First-principles data

When CoNiGeSi (No. 31) is calculated with DFT-PBEsol, the enthalpy of formation is -0.5 eV per atom.